DFT results

Within r2SCAN meta-GGA, the actinium tantalum oxide AcTa₂O₆ in P4/mmm is found to have a formation energy of -3.29 eV per atom.

CdSc4InO8 in F-43m was studied in r2SCAN meta-GGA, where its formation energy equals -3.05 eV per atom.

ScAsSe in P4/nmm was studied in r2SCAN meta-GGA, where its formation energy equals -1.39 eV per atom.

Within r2SCAN meta-GGA, HfZr7N8 in Fm-3m is found to have a formation energy of -1.94 eV per atom.

Within r2SCAN+rVV10, the zinc gallium telluride Zn₉Ga₄Te₁₁ in Pmm2 is found to have a formation energy of -0.45 eV per atom.

Experiment gives Mg3N2 (Ia-3) a formation enthalpy of -0.956 eV/atom (298 K). Mg3N2 in P63/mmc was studied in r2SCAN meta-GGA, where its formation energy equals -0.85 eV per atom.

Within r2SCAN+rVV10, Ba3Sr3Ag4Te14 in P63/m is found to have a formation energy of -1.05 eV per atom.

Within r2SCAN meta-GGA, Mg3BiN in P63/mmc is found to have a formation energy of -0.52 eV per atom.

Within HSE06 hybrid DFT, BeAsP in Pna2₁ is found to have a formation energy of -0.28 eV per atom.

intermetallic Nb₃Mo₂TcAl₂ in C2 was studied in r2SCAN meta-GGA, where its formation energy equals -0.34 eV per atom.

intermetallic ZrRhBi in F-43m was studied in r2SCAN meta-GGA, where its formation energy equals -0.83 eV per atom.

the hafnium molybdenum silicide Hf₂Mo₃Si in R-3m was studied in r2SCAN meta-GGA, where its formation energy equals -0.34 eV per atom.